DFT results

We ran hybrid DFT (HSE06) on Mg on Si's site in diamond cubic Si [Fd-3m] (in its lowest form at each charge) and found that its transition level above the valence band top at a hydrostatic volume change of -1.5% (0/-1) is 0.464 eV, its transition level above the valence band top at a hydrostatic volume change of +1.5% (0/-1) is 0.474 eV, its transition level above the valence band top at -2% biaxial strain in the (001) plane in the most favourable orientation (0/-1) is 0.422 eV, its transition level above the valence band top at +2% biaxial strain in the (001) plane in the most favourable orientation (0/-1) is 0.345 eV, its transition level above the valence band top at -1% strain under uniaxial stress along [110] in the most favourable orientation (0/-1) is 0.389 eV and its transition level above the valence band top at +1% strain under uniaxial stress along [110] in the most favourable orientation (0/-1) is 0.458 eV.